Simulation summary

Q: What does DD-RSH-CAM give for the K_Al defect in Al3 N4 Y1 [Cm] (atomically ordered alloy, substitution at the 2a Wyckoff site, 4 neighbouring N atoms, average site–N distance 1.95 Å) (remark: this charge state isn't settled)?
A: The distance from the K atom to its nearest neighbour, N (charge +4) is 2.53 Å, the displacement of the K atom from the lattice site (charge +4) is 1.79 Å, the distance from the K atom to its nearest neighbour, N (charge +3) is 2.46 Å, the displacement of the K atom from the lattice site (charge +3) is 1.76 Å, the distance from the K atom to its nearest neighbour, N (charge -1) is 2.41 Å and the displacement of the K atom from the lattice site (charge -1) is 0.17 Å.

Q: What does r2SCAN meta-GGA give for the K_i defect in Al7 B1 N8 [Cm] (alloy with an ordered atomic arrangement) (remark: the guest may have taken a host atom's site; this charge state isn't settled)?
A: The distance from the K atom to its nearest neighbour, N (charge -1) is 2.38 Å and the distance from the K atom to its nearest neighbour, N (charge -3) is 2.36 Å.